Calculated properties

With r2SCAN+rVV10, we obtain for TmTe5 (thulium telluride) (Cmcm) a ρ_calc of 6.36 g/cm³, a formation energy ΔE_cp relative to the most competing phases of 78 meV atom⁻¹ and a DOS at E_F of 0.27 per eV per atom. With r2SCAN meta-GGA, we obtain for the Ti-Mn-Ag compound Ti5Mn4Ag (P4/mmm) (nonmagnetic calculation) a ρ_calc of 6.79 g/cm³, a cohesive energy per atom of 3.98 eV per atom and a DOS at E_F of 0.957 per eV per atom.